First-principles data

r2SCAN gives WNi4/InGaP2 (001) an interfacial energy γ of -0.07 J/m². r2SCAN with hybrid band edges predicts that amorphous Si0.6Al0.4O0.4N0.93 on 4H-SiC (remark: a learned potential made the glass) has a valence-edge offset (barrier for holes) of 0.526 eV. r2SCAN+rVV10 with HSE06 band edges gives cubic CaF2 (110)/tetragonal PrOI (001) (remark: 4f levels left out) a VBO (film − the substrate) of -2.23 eV and a CBO (film − the substrate) of 2.94 eV. r2SCAN+rVV10 predicts that orthorhombic VB (010) on a C-type Dy2O3 (110) substrate (remark: this method failed a lab check: work of separation) has a work per unit area to separate the interface into two free surfaces of 1.95 J/m². r2SCAN+rVV10 with HSE06 band edges predicts that I4/mmm In(101) on P4mm PbTiO3(100) (remark: this method failed a lab check: a barrier's change between two metals on one substrate) has an n-type Schottky barrier height of 0.41 eV and a p-type Schottky barrier height of 2.44 eV. r2SCAN+rVV10 gives R-3c Zr3O(11-23) on Cmcm Zr3AlN(001) a work per unit area to separate the interface into two free surfaces of 4.05 J/m², a d_min (film–substrate) of 2.20 Å and a V_CPD of 0.22 eV. r2SCAN+rVV10 predicts that the Pd (100)/single-layer α-In2Se3 (octahedral In down) contact (remark: the sheet didn't stay whole) has an unrelaxed work of adhesion of 2.019 J/m², an interfacial separation d_int of 2.051 Å, a work function Φ of the contact of 5.175 eV and a change in vacuum level upon adsorption of the 2D material of -1.041 eV. r2SCAN+rVV10 with HSE06 band edges gives α-CdP2 (100)/cubic RbAu (110) a VBO (film − the substrate) of -0.84 eV and a CBO (film − the substrate) of 1.10 eV.